Calculated properties

triclinic B$_4$Mg$_3$Mn$_5$O$_{16}$ [P1, no. 1]
functional: r2SCAN+U shifted to the HSE06 gap
refractive index at 589 nm (at 30° from a): 1.84
refractive index at 589 nm (at 35° from c): 2.12
refractive index at 589 nm (along b): 2.55

triclinic Cs$_2$CuO$_8$Se$_2$ [P-1, no. 2]
functional: r2SCAN shifted to the HSE06 gap
refractive index at 589 nm (at 32° from c): 1.55
refractive index at 589 nm (at 16° from b): 1.62
refractive index at 589 nm (at 31° from a): 1.63

trigonal K$_3$O$_5$Tc [P3$_1$21, no. 152]
functional: r2SCAN shifted to the HSE06 gap
refractive index at 589 nm (across c): 2.05
refractive index at 589 nm (along c): 2.02

orthorhombic O$_9$SrV$_3$ [C222$_1$, no. 20]
functional: r2SCAN shifted to the HSE06 gap
refractive index at 589 nm (along a): 2.01
refractive index at 589 nm (along b): 0.62
refractive index at 589 nm (along c): 1.90

triclinic C$_8$H$_8$Cl$_2$CuNO$_2$ [P-1, no. 2]
functional: r2SCAN+rVV10 shifted to the HSE06 gap
refractive index at 589 nm (at 25° from c): 1.79
refractive index at 589 nm (at 32° from b): 1.87
refractive index at 589 nm (at 52° from a): 2.16

Pb4EuSb3O13 [Cm]
functional: r2SCAN shifted to the HSE06 gap
refractive index at 589 nm (nearly perpendicular to the ab plane): 2.11
refractive index at 589 nm (along b): 2.11
refractive index at 589 nm (at 3° from a): 2.13

monoclinic AgCsO$_3$Si [C2/m, no. 12]
functional: r2SCAN shifted to the HSE06 gap
refractive index at 589 nm (at 12° from a): 1.64
refractive index at 589 nm (at 16° from c): 1.71
refractive index at 589 nm (along b): 1.76

Rb2PtI2Br4 [I4/mmm]
functional: r2SCAN+rVV10 shifted to the HSE06 gap
refractive index at 589 nm (across c): 2.50
refractive index at 589 nm (along c): 3.02